Simulation summary

With PET-MAD-S 1.6 (machine-learned potential), we obtain for Hf2CoNi2Si4 [Imm2] an average volume per atom of 15.3 Å³/atom.

Calculations on YScGaN3 [P3m1] with PET-MAD-S 1.6 (machine-learned potential) yield a Hill shear modulus of 83.81 GPa, an isotropic Young's modulus in the Voigt–Reuss–Hill (VRH) scheme of 218.8 GPa, a c11 of 345.3 GPa, a c12 of 135.1 GPa, a c13 of 87.05 GPa and a c33 of 376.0 GPa.

With DFT-PBE, we obtain for ordered Cd0.5Zn0.5SnO3 [R3] (+0.5% biaxial strain parallel to (0001)) an a-axis length of 5.506 Å, a c lattice constant of 14.64 Å, a volumetric mass density of 6.627 g/cm³, a mean NN distance of 2.092 Å, a minimum distance from Cd to its nearest neighbors of 2.237 Å and a distance from Cd to its farthest first-shell neighbor of 2.510 Å.

Calculations on a freestanding sheet of FeNi2Cl6 with DFT-PBEsol yield a computed band-gap energy of 0.00 eV.

Calculations on ordered GaP0.25As0.75 [Pc] with DFT (LDA) (remark: doubtful: it includes the strain energy of another functional's geometry) yield a formation energy per atom of -0.33 eV per atom.

Calculations on a freestanding sheet of cadmium fluoride (in-plane ε_xx = ε_yy = +3%) with DFT-HSE06 yield an ionization potential (IP) of 10.07 eV.

With DFT-HSE06, we obtain for a sheet of ZrS2 (+1.5% uniaxial strain along a shortest lattice vector, other dimensions held) a computed band-gap energy of 1.90 eV.

With DFT-PBE, we obtain for ZrAgZnC2 [I-4m2] (-2.4% biaxial strain parallel to (001)) (remark: without LO-TO splitting) a highest Γ-point phonon frequency of 616 1/cm.